CuSO4 [#62]; EV93 (remark: not the ground state); largest spin moment on one atom: 0.688 μB; vs experiment: ordered moment 0.8 μB (CuSO4 type, for Cu, neutron diffraction)